ScAu2Zn2 (I4/mmm, No. 139), 197Au Mössbauer parameters / r²SCAN / Mössbauer quadrupole splitting of gold: -3.02 mm/s / electric field gradient (EFG) Vzz at gold nuclei: -28.5 ×10²¹ V/m² / Au quadrupolar asymmetry parameter ηQ: 0.00
InSbO4 (P21/c), interstitial In, in the growth that favours it most / r²SCAN with HSE06 band edges (remark: further charges may be stable) / formation energy in the +1 charge state with the Fermi level at the valence band maximum: 1.08 eV
CaCuGeO4·H2O (P2_1/c, No. 14), at 600 K / r²SCAN / mode-heat-capacity-weighted average anharmonic linewidth as a percentage of frequency: 4.8
Zr2Co2Au (P4/mbm, No. 127) / r²SCAN / electric field gradient (EFG) Vzz at gold nuclei: 30.7 ×10²¹ V/m² / Au quadrupolar asymmetry parameter ηQ: 0.00 / absolute value of the nuclear quadrupole coupling constant of gold: 406 MHz / position of the highest-frequency peak in the gold NQR spectrum: 203 MHz